DFT results

the aqueous cleavage of the Si-H bond of SiH(SiH3)2-H (a cluster model of silicon) by F⁻, 6 further explicit waters, etchant at 1 mol/L, associative path
functional: PBE0-D3(BJ)/SMD//B3LYP-D4
remark: this method missed its lab check; the change with temperature is unreliable
log10 k (Eyring, per bond, k in s⁻¹, 80 °C, 1 M etchant): -4.0

cleavage of the Si-O bond in Si(CH2CH2CF3)(OH)2-OSiH3 by aqueous OH⁻, a cluster model for low-k dielectrics and silane monolayers, explicit solvation by 3 further H2O, 1 mol dm⁻³ etchant, by an associative mechanism
functional: LC-ωPBE-D3(BJ)/SMD//B3LYP-D4
remark: this method missed its lab check; the change with temperature is unreliable
log10 k (Eyring, per bond, k in s⁻¹, 80 °C, 1 M etchant): 3.1

the aqueous cleavage of the B-O bond of B(OH)F-OSi(OH)3 (a cluster model of borosilicate glass) by H2PO4⁻, 3 further explicit waters, etchant at 1 mol/L, associative path
functional: LC-ωPBE-D3(BJ)/SMD//B3LYP-D4
remark: this method missed its lab check; the change with temperature is unreliable
log10 k (Eyring, per bond, k in s⁻¹, 80 °C, 1 M etchant): 6.0
log10 k (Eyring, per bond, k in s⁻¹, 160 °C, 1 M etchant): 7.2

aqueous cleavage of the Si-Ge bond of SiH-Ge at a corner of a ten-atom cage cut from silicon and capped with H, as on a (111) face, with Si elsewhere (a cluster model of SiGe) by HF, explicit solvation by 3 further H2O, 1 mol dm⁻³ etchant, by an associative mechanism
functional: PBE0-D3(BJ)/SMD//B3LYP-D4
remark: this method missed its lab check; the change with temperature is unreliable; rough, as its top isn't a saddle; ωB97M-V's barriers for Ge and SiGe are far above those from measured etch rates
log10 k (Eyring, per bond, k in s⁻¹, 80 °C, 1 M etchant): -6.3

rupture of the Si–N linkage upon OH⁻ attack on Si(NH2)3–NH2 (a molecular model of silicon nitride) in aqueous media, no additional explicit H2O molecules, 1 mol/L etchant, associative route
functional: LC-ωPBE-D3(BJ)/SMD//B3LYP-D4
remark: this method missed its lab check; the change with temperature is unreliable; with so few waters the barrier may be far off; ωB97M-V's Si-N barriers are far below those from measured etch rates
log10 k (Eyring, per bond, k in s⁻¹, 80 °C, 1 M etchant): -1.4

water-induced Si–Br bond scission in the Si(SiH3)3–Br cluster model of post-halogen-etch Si in aqueous media, +6 explicit H2O, pure H2O, associative
functional: LC-ωPBE-D3(BJ)/SMD//B3LYP-D4
remark: this method missed its lab check; the change with temperature is unreliable; rough, as its top isn't a saddle
log10 k (Eyring, per bond, k in s⁻¹, 80 °C, pure water): 7.6
log10 k (Eyring, per bond, k in s⁻¹, 160 °C, pure water): 7.1

HCl-mediated Ge–O cleavage of Ge(OH)F2-OSiH3 in water (cluster model for the oxide of SiGe), extra explicit H2O: 3, etchant: 1 mol/L, preassociated, mechanism: associative
functional: ωB97M-V/C-PCM//B3LYP-D4
remark: this method missed its lab check; the change with temperature is unreliable; another path, with a much lower barrier, may be taken instead
common logarithm of the transition-state theory (TST) rate per bond per second with 1 molar pre-associated etchant at 80 °C: 7.0

the aqueous cleavage of the Ge-O bond of GeH3-OH by OH⁻, 3 further explicit waters, etchant at 1 mol/L, associative path
functional: ωB97M-V/C-PCM//B3LYP-D4
remark: this method missed its lab check; the change with temperature is unreliable
log10 k (Eyring, per bond, k in s⁻¹, 80 °C, 1 M etchant): 6.8

the aqueous cleavage of the Si-H bond of Si(CH3)3-H (a cluster model of hydrogen-rich SiC or SiCO) by HF, 3 further explicit waters, etchant at 1 mol/L, direct path with no adduct
functional: r²SCAN-D4/SMD//B3LYP-D4
remark: this method missed its lab check; the change with temperature is unreliable
log10 k (Eyring, per bond, k in s⁻¹, 80 °C, 1 M etchant): -5.9

oxidation of the Ga–P bond in the GaP cluster model Ga(OH)2(H2O)-PH2 by H2O2 in aqueous solution, 2 additional explicit water molecules, 1 M etchant, stepwise oxidation
functional: ωB97M-V/C-PCM//B3LYP-D4
remark: this method missed its lab check; the change with temperature is unreliable; probably too high, as this functional overestimates saddles with a long O-O bond; the metal has fewer neighbors than in many solids, so may react far more easily than its film; the metal may hold too few waters; ωB97M-V's barriers on metals are below measured ones
log10 k (Eyring, per bond, k in s⁻¹, 80 °C, 1 M etchant): 0.0

H3O⁺-mediated In–N bond hydrolysis in InF2(H2O)–NHIn(OH)2(H2O) (InN cluster model) in aqueous solution, 3 extra explicit H2O, [etchant] = 1 M, hydrolysis pathway
functional: LC-ωPBE-D3(BJ)/SMD//B3LYP-D4
remark: this method missed its lab check; the change with temperature is unreliable; the metal has fewer neighbors than in many solids, so may react far more easily than its film; the metal may hold too few waters; ωB97M-V's barriers on metals are below measured ones; forms with a further bridge, which can be much lower, were left out
log10 k (Eyring, per bond, k in s⁻¹, 80 °C, 1 M etchant): 1.4
log10 k (Eyring, per bond, k in s⁻¹, 160 °C, 1 M etchant): 3.6

Ta-O bond breaking by F⁻(aq) in Ta2O5 modeled as a TaO(OH)2-OTaO(OH)2 cluster, explicit solvation +1 H₂O, etchant 1 mol·L⁻¹, initial binding of the incoming group at the metal
functional: LC-ωPBE-D3(BJ)/SMD//B3LYP-D4
remark: this method missed its lab check; the change with temperature is unreliable; the metal has fewer neighbors than in many solids, so may react far more easily than its film; the metal may hold too few waters; with so few waters the barrier may be far off; ωB97M-V's barriers on metals are below measured ones; forms with a further bridge, which can be much lower, were left out
log10 k (Eyring, per bond, k in s⁻¹, 80 °C, 1 M etchant): 5.7